We ran ωB97X-D3(BJ) on the gas-phase protolysis WCl5 + HI → WCl4I + HCl and found that its r(W–I) for the bond formed in the first product is 2.55 Å, its MBO(W–I) for the new bond in the first product is 1.29, its Hirshfeld charge of W in the first product is 0.45 e, its length of the newly formed H–Cl bond in the second product is 1.28 Å and its Mayer bond order of the new H-Cl bond in the second product is 0.99.
We ran ωB97X-D3(BJ) on gaseous WI6 (name: tungsten hexaiodide) (remark: the neutral has a lower form) and found that its distance from central W to ligand I is 2.627 Å, its smallest angle subtended at tungsten by two bonded iodine atoms is 90 degrees and its maximum bond angle θ(I-W-I) is 180 degrees.
We ran ωB97X-D3(BJ) on gas-phase ligand exchange between WO2Cl2 and AlI3 to form WO2ClI and AlClI2 and found that its r(W–I) for the bond formed in the first product is 2.58 Å, its MBO(W–I) for the new bond in the first product is 1.13 and its Hirshfeld charge of W in the first product is 0.70 e.